Calculated properties

Task: estimate the harmonic transition-state theory on optB88-vdW//rev-vdW-DF2 result for the reaction HCOOH* → HCO* + OH* on Ru(10-15) precovered with 2.4 Me-amd per nm² (1.69 nm² cell, Me-amd: N,N'-dimethylacetamidinate) (remark: the same calculation in rev-vdW-DF2 missed its lab check on clean surfaces' barriers).
Answer: log10 of the forward rate coefficient in s⁻¹ at 200 °C 10.4, log10 of the forward rate coefficient in s⁻¹ at 300 °C 10.6 and log10 of the forward rate coefficient in s⁻¹ at 400 °C 10.8

Q: What does r²SCAN+rVV10 give for an N atom (in C6H17HfN2O; bonded to 2 C and Hf; one of 2 alike) of the adsorbed product of the step O-Hf(NEtMe)3* + H2O → O-Hf(NEtMe)2(OH)* + HNEtMe (earlier: Hf(NEtMe)4 binds at O-H and loses NEtMe as HNEtMe) on hydroxylated m-ZrO2(001) slab with 7.5 bridge-bonded OH per nm² of surface (0.93 nm⁻² coverage) (remark: the product may have lower forms)?
A: The min. N-C bond distance is 1.45 Å, the longest N–C bond is 1.46 Å, the length of the N–Hf bond is 2.07 Å and the z coordinate relative to the highest non-hydrogen atom of the slab without adsorbate is 2.7 Å.

Task: estimate the rev-vdW-DF2 result for the band of the bend of OH bonded to Hf and Si (one mode per cell) at the reacting site after the step O-HfI3* + H2S → O-HfI2(SH)* + HI (earlier: HfI4 binds at O-H and loses I as HI) on hydroxylated (101) face of α-cristobalite SiO2 with 4.9 OH nm⁻² present as single silanols (1.6 nm² supercell) (remark: not checked against measurements; the product may have lower forms).
Answer: infrared band strength per cell for out-of-plane polarisation 140 km/mol

Q: What does HSE06 on r²SCAN geometries give for a Zn atom (bonded to 5 O at 2.00 to 2.17 Å) in amorphous In-Ga-Zn-O (In:Ga:Zn = 2:1:3) (defect-free quenched configuration #5) (remark: such values missed their lab check; a learned potential made the glass)?
A: The ⁶⁷Zn quadrupolar coupling constant C_Q is 17.7 MHz.

Task: estimate the r2SCAN result for (Mg, Hf) co-doped layered hexagonal AlN with 16.7% Mg and 16.7% Hf on the cation sites, layers held flat (in-plane cell vectors of the wurtzite phase's (0001) plane scaled by -1% biaxial strain, one special quasi-random Al32Mg8Hf8N48 cell) (remark: not checked against measurements).
Answer: total energy difference with respect to the wurtzite-phase film 331.5 meV per formula unit

Task: estimate the r²SCAN+rVV10//rev-vdW-DF2 result for the TiSi2(111) surface reaction SiH2I2* → SiH2I* + I* (C54 structure, Si-terminated slab, 10.3 at./nm² of preadsorbed Cl) (1.36 nm² surface supercell) (remark: the same calculation in rev-vdW-DF2 missed its lab check on clean surfaces' barriers; the layer has a lower arrangement that the search missed; the barrier may be too high, as the path starts above the reactants' lowest state; the surface itself rearranges; counts from the reactant's rearranged layer; the top may be too high, as its layer is in a higher form than the reactant's; may include a further rebuilding of the surface; the clean surface was searched harder than the layer; no saddle was found on the path; it binds differently on the clean surface).
Answer: ΔE_max of the proposed path (covered − clean surface, gas-phase reference) 2.14 eV

Task: estimate the HISS result for the (C_O–V_O) defect complex in baddeleyite-type hafnium dioxide (4-fold Hf-coordinated O site (mean distance 2.20 Å) and 3-fold Hf-coordinated O site (mean distance 2.08 Å), total magnetic moment 1 μB for q = +1 and 0 μB for q = 0) (remark: one charge is never the lowest (negative U); this method missed its lab check).
Answer: (0/+) donor level above the valence band 2.97 eV and (0/+) donor level below the conduction band 3.61 eV

Q: What does HSE06 give for the (F_O–N_O) defect complex in hexagonal lanthanum(III) oxide (P-3m1, No. 164) (charge -1, spin 1/2, on the O site with 6 La at a mean 2.73 Å and the O site with 4 La at a mean 2.39 Å, about Cs symmetry, nucleus: La with 1 N at 2.30 Å and 6 O at 2.38 to 2.83 Å, 6.69 Å from the atom with the most spin) (remark: hardly checked against measurements for such a metal; this charge is never the stable one; the defect's images may have set the spin's place; the orbital term is left out, and may be large; the isotropic part lacks core polarization)?
A: The ¹³⁹La Fermi contact hyperfine coupling is 31.1 MHz and the anisotropic ¹³⁹La hyperfine coupling constant b (A∥ = a + 2b) is -0.64 MHz.

Q: What does r2SCAN give for a Zn atom (bonded to 4 O; 2.67 Å from the defect) at interstitial H (charge +1; as a hydroxyl; nearest metals In at 2.3 Å, In at 2.5 Å, In at 2.6 Å, Zn at 2.7 Å and In at 2.8 Å) in amorphous In-Ga-Zn-O (In:Ga:Zn = 3:2:1) (remark: such values missed their lab check; a learned potential made the glass)?
A: The ⁶⁷Zn quadrupolar coupling constant C_Q is -19.4 MHz and the quadrupolar asymmetry is 0.81.

Q: What does harmonic transition-state theory on rev-vdW-DF2 give for the reaction Rh(Cp)* + O* → Rh(cyclo[CCHCHCHCH])* + OH* on Rh(100) (remark: this method missed its lab check on barriers; an adsorbate's ring lies on the surface, and has nearly left its metal)?
A: The log10 of the reverse rate coefficient in s⁻¹ per surface site at 300 °C, for unit coverages of the reacting species is 0.1.

Task: estimate the ωB97X-D3(BJ) result for the reactant-side complex (gas-phase ligand exchange, Sn(CH3)3Cl + Al(CH3)3 → Sn(CH3)4 + Al(CH3)2Cl) (multiplicity = 1).
Answer: r(Sn–Cl) of the scissile bond 2.40 Å, Mayer bond order of the Sn–Cl bond broken in the reaction 0.72, r(Al–C) of the scissile bond 1.98 Å, Mayer bond order of the Al–C bond broken in the reaction 1.00, r_Sn–C (bond formed during the reaction) 3.78 Å and Sn-C Mayer bond order (bond formed by the reaction) 0.00

Q: What does r²SCAN ΔSCF on r²SCAN+rVV10 geometries give for a surface Ta atom (bonded to H and 10 Ta, and to B of the adsorbate; 0.1 Å above the adsorbate-free surface's top heavy atom; one of 3 alike) beside the adsorbed product of the step BH3 → BH2* + H* on bare Ta(110) (coverage 0.81 per nm²) (remark: its lab check passed, but had no case like this; the product may have lower forms)?
A: The BE(Ta 4f7/2) relative to the Fermi edge with single-line experimental calibration is 21.93 eV, the EB(Ta 4f7/2) − EB(substrate Ta 4f7/2) is 0.36 eV, the initial-state part of BE(Ta 4f7/2) − BE(substrate Ta 4f7/2) is 0.38 eV and the screening component of the substrate-referenced tantalum 4f7/2 binding-energy shift is -0.02 eV.

Task: estimate the r2SCAN result for AlAs (F-43m) (under a constant hydrostatic pressure of 8 GPa, in tension along [111], other stresses relaxed, stress and strain counted from the hydrostatic state).
Answer: lateral strain ε_lat normal to the plane containing the load axis and [1-10] at 1% longitudinal tensile strain -0.3 %, lateral strain ε_lat normal to the plane containing the load axis and [1-10] at 2.5% longitudinal tensile strain -0.6 %, lateral strain ε_lat normal to the plane containing the load axis and [1-10] at 5% longitudinal tensile strain -1.2 %, lateral strain ε_lat normal to the plane containing the load axis and [1-10] at 7.5% longitudinal tensile strain -1.7 %, lateral strain ε_lat normal to the plane containing the load axis and [1-10] at 10% longitudinal tensile strain -2.2 % and lateral strain ε_lat normal to the plane containing the load axis and [1-10] at 12.5% longitudinal tensile strain -2.5 %

Q: What does ωB97X-D3(BJ) give for the reactant complex of the gas-phase protolysis ZrF4 + HN(CH3)2 → Zr(N(CH3)2)F3 + HF (singlet)?
A: The r_H–F (bond formed during the reaction) is 2.86 Å and the H-F Mayer bond order (bond formed by the reaction) is 0.00.

Task: estimate the LDA on r²SCAN+rVV10 geometries result for the Mo/o-ZrO2/Mo stack in short circuit ((001)-oriented Pca2_1 film, (110)-oriented metal) (8 cation planes thick, bcc Mo strained to fit the film, abrupt single-domain model, polarization counted from cubic fluorite, with 1/2 O added and 1/2 H added for each outermost cation at its top interface, at the bottom electrode) (remark: the same calculation in r2SCAN+rVV10 missed its lab check; includes any change in the interface's bonding).
Answer: electron barrier change ΔΦn upon polarization switching (away from the electrode minus toward it) 0.03 eV

Q: What does r2SCAN give for an H atom (neighbours Zn at 1.57 Å (which has 3 O), In at 2.25 Å (6 O); nearest O at 2.48 and 2.67 Å) at an O vacancy with one H 2.3 Å away (charge +1; as H on metal; the missing O was bonded to 1 In, 1 Ga and 2 Zn; the metals nearest to the vacant site are Ga at 2.0 Å, Zn at 2.2 Å, Zn at 2.4 Å, In at 3.0 Å and Ga at 3.1 Å) in glassy InGaZnO4 (remark: such values missed their lab check, which had only other elements; a learned potential made the glass)?
A: The C_Q(²H) is 0.071 MHz and the quadrupolar asymmetry is 0.10.